SiO2 on Si0.75Ge0.25(001) strained to Si, Si dangling bond (backed by two Si and one Ge, a model of the Pb1 centre) with added Br near the interface, 1.0 Å into the Si0.75Ge0.25 from interface 1 | HSE06 (remark: one site in one model; the site was built around H, so may be tight; a lower structure may be missing; its depth differs with its charge; not checked against measurements) | reaction energy ΔE of passivation by atom exchange with Br2 molecules, for a Fermi level in the middle of the Si0.75Ge0.25 band gap (ΔE < 0 if exothermic): -1.03 eV | energy of passivation by HBr with release of 1/2 H2 (exothermic if negative), Fermi level at mid-gap of Si0.75Ge0.25: -0.49 eV